DFT results

LaBa$_{4}$O$_{5}$ (I4) by r2SCAN meta-GGA → bulk modulus B 75 GPa
BiSc$_{2}$Te (R$\bar{3}$m) by r²SCAN+rVV10 → bulk modulus B 67 GPa
U$_{2}$C$_{2}$Se (P$\bar{3}$m1) by r²SCAN+rVV10 → bulk modulus B 127 GPa
sodium orthosilicate (Na$_{4}$SiO$_{4}$) (P$\bar{1}$) by r²SCAN+rVV10 → bulk modulus B 67 GPa
V$_{2}$TaC$_{2}$ (R$\bar{3}$m) by DFT (PBEsol) → bulk modulus B 254 GPa
Cr$_{8}$Sc$_{7}$SrTe$_{8}$O$_{48}$ (P$\bar{1}$) by r²SCAN+U → bulk modulus B 167 GPa
SnZnAg$_{2}$Se$_{3}$S (Cm) by r²SCAN+rVV10 → bulk modulus B 58 GPa
Al$_{2}$Cu$_{3}$Ba (Cmmm) by r2SCAN meta-GGA → bulk modulus B 68 GPa